{"formula": "reaction MoO2Br2* + Si* → MoO2Br* + SiBr* on Si-terminated tetragonal MoSi2(112) precovered with 12.1 O per nm²", "case": "lateral cell area: 1.24 nm²", "xc": "r2SCAN+rVV10//rev-vdW-DF2", "remark": "the same calculation in rev-vdW-DF2 missed its lab check on clean surfaces' barriers; the surface itself rearranges; the layer has a lower arrangement that the search missed; the barrier may be too high, as the path starts above the reactants' lowest state; the saddle has no imaginary mode on a rigid slab; the layer rearranges into a higher form than its reference, and a lower one may exist; may include a further rebuilding of the surface", "reverse activation barrier from the separately adsorbed products [eV]": 2.35}
{"formula": "initially bare TiN(100), then modified (N replaced by O: 5.6 per nm²)", "case": "recoil ejection of O from the surface, single recoil event of 9.549 eV, O knocked outward at 0° to the surface normal, starting 0.16 Å below the highest atom, 5 O-Ti bonds to the substrate, 0.71 nm² supercell at 0 K", "xc": "r2SCAN molecular dynamics", "kinetic energy of the O along the normal (at 49.33 fs) [eV]": 1.71, "kinetic energy of the O along the normal (at 59.49 fs) [eV]": 1.53}
{"formula": "polar orthorhombic (Pca21) Hf0.5Zr0.5O2 with Sn on 12.5% of the cation sites", "case": "unstressed, disorder represented by a single Hf14Zr14Sn4O64 quasirandom cell", "xc": "PBEsol", "remark": "not checked against measurements", "mean optical permittivity": 5.31}
{"formula": "amorphous Al2O3 with 7.2 OH per nm²", "case": "reaction O-H* + Mo(NMe2)4 → O-Mo(NMe2)3* + HNMe2 (Mo(NMe2)4 = tetrakis(dimethylamido)molybdenum) at a full inhibitor layer of acetylacetone (enol) (bound by Hacac + OH* → C5H7O2* + H2O; 3.6 per nm²), 1.11 nm² cell", "xc": "r2SCAN+rVV10", "remark": "not checked against measurements; a surface atom is drawn up, over an unknown barrier; one patch of a glass that a learned potential made; the slab has a lower form", "reaction energy (from the separated reactants to the adsorbed products) [eV]": 1.24, "reaction energy (from the separated reactants to the separated products) [eV]": 0.37}
{"formula": "Mo(NH)(PF3)4 adsorbed on Mo/N-terminated β-Mo2N(001)", "xc": "rev-vdW-DF2", "remark": "this method missed its lab check; some starts fell apart, so it may be short-lived", "formation energy (against Mo(s), HF(g), PH3(g), NH3(g) and H2(g)) [eV]": -9.90}
{"formula": "clean RuAl(110)", "case": "surface Al atom (bonded to 6 Ru and 4 Al, and to C of the adsorbate; level with the adsorbate-free surface's top heavy atom) beside intact adsorbed CH3, adsorbed at an areal density of 1.00/nm²", "xc": "RPBE ΔSCF on r2SCAN+rVV10 geometries", "remark": "its lab check passed, but had no case like this", "core-level Al 2p3/2 binding-energy shift (relative to the substrate's own line) [eV]": 0.49}
{"formula": "isolated neutral W–Au diatomic system", "case": "lowest electronic state found, unrestricted calculation", "xc": "scalar-relativistic r2SCAN", "net number of unpaired spins (1.6 Å apart)": 5, "net number of unpaired spins (1.8 Å apart)": 5, "net number of unpaired spins (2 Å apart)": 5, "net number of unpaired spins (2.2 Å apart)": 5, "net number of unpaired spins (2.4 Å apart)": 5}
{"formula": "tetragonal Si1 Ta2", "sg": "I4/mcm", "case": "0.2 at% Si above stoichiometry", "xc": "r2SCAN + transition-state theory with r2SCAN vibrations", "remark": "this method missed its lab check on diffusion in compounds; a lower path may exist", "Arrhenius activation energy at 300 °C of the net-transport (not tracer) diffusivity of Si (along c) [eV]": 4.57, "log10 of the net-transport (not tracer) diffusivity of Si in cm²/s at 100 °C (along c)": -64.2, "log10 of the net-transport (not tracer) diffusivity of Si in cm²/s at 300 °C (along c)": -42.7, "log10 of the net-transport (not tracer) diffusivity of Si in cm²/s at 400 °C (along c)": -36.7, "prefactor of the net-transport (not tracer) diffusivity of Si (along c) [cm²/s]": 0.003, "activation volume of the net-transport (not tracer) diffusivity of Si (along c) [atomic volumes]": 0.36}